r2SCAN on r2SCAN+rVV10 geometries gives intact adsorbed SiCl2 on adsorbate-free Ru(0001) (coverage 0.99 per nm²) (remark: at best metastable, as a reacted form is lower) a Φ (with adsorbate) of 5.23 eV.